Simulation summary

crystal	space group	method	average electron effective mass [m_e]
SnCd<sub>2</sub>Zn<sub>2</sub>Te<sub>5</sub>	R3m	DFT (LDA)	0.65
K<sub>2</sub>GaInO<sub>4</sub>	P2/m	DFT-r2SCAN	0.33